Calculated properties

Within ωB97M-V//PBE0-D3(BJ), the gas-phase reaction Si(SiMe3)Cl3 → SiCl3 + SiMe3 is found to have a bond dissociation enthalpy, ΔH_298 of 354.7 kJ mol⁻¹, a G(products) − G(reactants) at 298 K and 1 bar of 300 kJ mol⁻¹, a G(products) − G(reactants) at 500 K and 1 bar of 261 kJ mol⁻¹ and a G(products) − G(reactants) at 700 K and 1 bar of 222 kJ mol⁻¹.
the gas-phase reaction InCl2(OMe) → InCl(OMe) + Cl was studied in CCSD(T)//PBE0-D3(BJ) (remark: not checked against measurements), where its bond dissociation enthalpy, ΔH_298 equals 358.5 kJ mol⁻¹.
Within PBE0-D3(BJ), the gas-phase reaction GeH3(NH2) → GeH3 + NH2 (remark: not checked against measurements) is found to have a bond dissociation enthalpy, ΔH_298 of 339.1 kJ mol⁻¹ and a ΔS(298 K, 1 bar) for the reaction of 149 J/(mol K).
Within ωB97M-V//PBE0-D3(BJ), the gas-phase reaction Cr(PF3)5 → Cr(PF3)4 + PF3 (remark: this method missed its lab check) is found to have a bond dissociation enthalpy, ΔH_298 of 158.8 kJ mol⁻¹, a G(products) − G(reactants) at 298 K and 1 bar of 109 kJ mol⁻¹, a G(products) − G(reactants) at 500 K and 1 bar of 74 kJ mol⁻¹ and a G(products) − G(reactants) at 700 K and 1 bar of 40 kJ mol⁻¹.
Within ωB97M(2)//PBE0-D3(BJ), the gas-phase reaction PdBr2 → PdBr + Br (remark: not checked against measurements; a ground state's spin is unsure) is found to have a bond dissociation enthalpy, ΔH_298 of 183.7 kJ mol⁻¹.
Within CCSD(T)//PBE0-D3(BJ), the gas-phase reaction TiCl3(NH2) → TiCl3 + NH2 (remark: not checked against measurements) is found to have a bond dissociation enthalpy, ΔH_298 of 336.1 kJ mol⁻¹.
the gas-phase reaction InF3(OH2) → InF3 + H2O was studied in CCSD(T)//PBE0-D3(BJ), where its bond dissociation enthalpy, ΔH_298 equals 95.0 kJ mol⁻¹.
the gas-phase reaction MoF5 → MoF4 + F was studied in CCSD(T)//PBE0-D3(BJ), where its bond dissociation enthalpy, ΔH_298 equals 384.4 kJ mol⁻¹.